[optB88-vdW//rev-vdW-DF2] loss of one I atom from adsorbed MoO2I2 to the Mo(110) surface, leaving MoO2I* and I*, at an oxygen precoverage of 10.7 atoms per nm², 1.12 nm² surface supercell (remark: the same calculation in rev-vdW-DF2 missed its lab check on clean surfaces' barriers; the layer rearranges into a higher form than its reference, and a lower one may exist; it may split as it lands; the layer has a lower arrangement that the search missed; the barrier may be far too high, as the path may not begin at the reactant's lowest pose; no saddle was found on the path): ΔE_max of the proposed path vs. adsorbed reactant = 0.41 eV
[PBEsol ΔSCF on r2SCAN+rVV10 geometries] bare NiSi(010), in the setting Pnma, whose b is the shortest axis, surface Ni atom (bonded to 4 Si, and to I of the adsorbate; level with the adsorbate-free surface's top heavy atom; one of 4 alike) beside reacted SiI4 (split into I2Si (on Ni and Si) and 2 × I (on Ni and Si)), coverage 0.89 per nm² (remark: its lab check passed, but had no case like this; the thin slab distorts; the surface is metastable, as it has a lower form; its calibration, in a metal, may not carry over; other products may be lower): Ni 2p3/2 core-level binding energy relative to E_F (calibrated against one experimental peak) = 852.83 eV
[PBE0-D3(BJ)//ωB97X-D3(BJ)] dissociative electron attachment to gas-phase ZrBr4 yielding ZrBr3⁻ + Br (remark: not checked against measurements; a ground state's spin is unsure): minimum energy thermochemically required for the reaction at 0 K = 2.68 eV
[transition-state theory on r2SCAN+rVV10] bare Ru(0001) slab, Hf(NO3)4 adsorbed on a full inhibitor layer of acetic acid (bound by AcOH → C2H3O2* + ½ H2; 7.6 per nm²), 1.57 nm² slab cell, gas phase at 10 Pa (remark: not checked against measurements; the adsorbed precursor is ionized, so this holds only at about one per cell; with estimated vibrations): log₁₀ of the equilibrium fractional surface coverage of the undissociated molecule at 250 °C, reactions excluded = -6.6